compound & symmetry & theory & result \\
\hline
V$_2$Pd$_4$Pt$_3$ & #12 & r²SCAN & states at the Fermi level per eV per atom of its element (V 3d) 1.45; states at the Fermi level per eV per atom of its element (Pd 4d) 0.43; states at the Fermi level per eV per atom of its element (Pt 5d) 0.64 \\
cubic Laves phase CaAl$_2$ & - & r²SCAN & states at the Fermi level per eV per atom of its element (Ca 3d) 0.37; states at the Fermi level per eV per atom of its element (Al 3p) 0.32 \\
Sr$_3$Ni$_7$N$_4$ & #71 & r²SCAN & states at the Fermi level per eV per atom of its element (Sr 4d) 0.13; states at the Fermi level per eV per atom of its element (Ni 3d) 0.47; states at the Fermi level per eV per atom of its element (N 2p) 0.22 \\
CoMnFeS$_4$ & #91 & r²SCAN & states at the Fermi level per eV per atom of its element (Co 3d) 0.48; states at the Fermi level per eV per atom of its element (Mn 3d) 0.39; states at the Fermi level per eV per atom of its element (Fe 3d) 1.88; states at the Fermi level per eV per atom of its element (S 3p) 0.23 \\